Computed values

formula; space group; theory; conduction-band effective mass [m₀]
Au2GeTe2; P21/c; r²SCAN+rVV10; 0.47
BiMgTaO5; #14; r²SCAN; 1.50
orthorhombic dysprosium manganite; -; r²SCAN+U; 1.50
TlCu(SeO4)(OH); P21/m; r²SCAN; 5.20
Ba2YGaS5; #36; r²SCAN+rVV10; 0.38
RbRuAsO6; #149; r²SCAN; 2.90
CsRbK2I4; #10; r²SCAN+rVV10; 0.35
MgNi2F6; #162; r²SCAN+U; 43.00
AuVSe2; P63/mmc; r²SCAN; 1.00
InCrTaO6; P42nm; r²SCAN+U; 4.50
KFePd3O8; Cm; r²SCAN; 4.80
Cs3TcH8; #121; r²SCAN; 0.93
Tb7MnBr12; #148; r²SCAN+rVV10; 6.40
LiBr·2H2O; #14; r²SCAN+rVV10; 0.44
Ba3SbAs; #14; r²SCAN+rVV10; 1.10
Na2LiBr3; #12; r²SCAN+rVV10; 0.34
Cu3(SeO3)2Cl2; C2/m; r²SCAN+rVV10; 1.60
LaMoBO6; #14; r²SCAN; 6.30
NiTi2O2(PO4)2; #14; r²SCAN+U; 7.40
C8H6FNO; #4; r²SCAN+rVV10; 4.90
Cs2Mg2Te2Se; #12; r²SCAN+rVV10; 0.27
C16H19NO2; #4; r²SCAN+rVV10; 4.50
KAgPS3; #12; r²SCAN+rVV10; 0.39
K3Tl3PbO8; #166; r²SCAN; 0.37